We ran r2SCAN on the (0 0 1) surface of cubic Ti$_{2}$WPd (space group Fm$\bar{3}$m) (slab: large) and found that its E$_{ads}$(F) from r2SCAN is -2.407 eV.
We ran r2SCAN on the (1 0 0) surface of cubic NaWO$_{3}$ (space group Pm$\bar{3}$m) and found that its E$_{ads}$(F) from r2SCAN is -2.505 eV.
When the (1 1 0) surface of orthorhombic Fe$_{3}$GaAl$_{2}$ (space group Pmmm) is calculated with r2SCAN, the E$_{ads}$(F) from r2SCAN is -1.264 eV.
We ran r2SCAN on HfZr5Si4 (space group P4/m) and found that its E$_{ads}$(F) from r2SCAN is -2.906 eV.
When the (11$\bar{2}$1) surface of hexagonal HfNiAl (space group P$\bar{6}$2m) is calculated with r2SCAN, the E$_{ads}$(F) from r2SCAN is -2.416 eV.
We ran r2SCAN on hexagonal Mg$_{5}$Ni$_{9}$P$_{7}$ (space group P$\bar{6}$) (remark: −2.07 eV on another face) and found that its E$_{ads}$(F) from r2SCAN is -2.348 eV.
We ran r2SCAN on the (1 1 2) surface of tetragonal W$_{2}$CuAl$_{5}$ (space group P4/mmm) and found that its E$_{ads}$(F) from r2SCAN is -1.773 eV.
We ran r2SCAN on the (10$\bar{1}$0) surface of hexagonal Ce$_{2}$Ni$_{12}$P$_{7}$ (space group P$\bar{6}$) and found that its E$_{ads}$(F) from r2SCAN is -2.464 eV.
When the (1 1 1) surface of cubic HfCo$_{4}$Al (space group F$\bar{4}$3m) is calculated with r2SCAN, the E$_{ads}$(F) from r2SCAN is -1.622 eV.
When the (2 0 $\bar{1}$) surface of monoclinic MoRu$_{2}$ (space group C2/m) is calculated with r2SCAN, the E$_{ads}$(F) from r2SCAN is -1.164 eV.
We ran r2SCAN on the (1 0 0) surface of cubic HoZrCo$_{4}$ (space group F$\bar{4}$3m) and found that its E$_{ads}$(F) from r2SCAN is -2.612 eV.
When the (1 1 0) surface of cubic Ti$_{6}$Rh$_{7}$Ga$_{16}$ (space group Fm$\bar{3}$m) (slab: large) is calculated with r2SCAN, the E$_{ads}$(F) from r2SCAN is -2.053 eV.
We ran r2SCAN on the (10$\bar{1}$10) surface of rhombohedral ScZr$_{3}$TaC$_{5}$ (space group R3m) (slab: large) and found that its E$_{ads}$(F) from r2SCAN is -1.307 eV.
We ran r2SCAN on monoclinic Ti$_{2}$CuSi$_{2}$ (space group C2/m) and found that its E$_{ads}$(F) from r2SCAN is -1.278 eV.
When the (0001) surface of trigonal HfTa$_{3}$C$_{2}$ (space group P$\bar{3}$m1) is calculated with r2SCAN, the E$_{ads}$(F) from r2SCAN is -2.588 eV.
When the (0001) surface of Ti2Co3Sn2 (space group R3m) is calculated with r2SCAN, the E$_{ads}$(F) from r2SCAN is -2.451 eV.